Simulation summary

1. La4CaN4 (No. 87), (310) surface: GGA-PBEsol γ_surf 0.63 J/m^2
2. MnCd4Te5 (No. 82): r2SCAN+rVV10 elongation of the Wulff shape 1.03, flatness of the equilibrium crystal shape 1, fractional area of the dominant set of symmetry-equivalent faces on the Wulff polyhedron 64 %, Wulff-averaged surface energy 0.40 J/m^2, formation energy E_f of 5 nm NPs -0.407 eV/atom, particle sphericity from the Wulff construction 0.914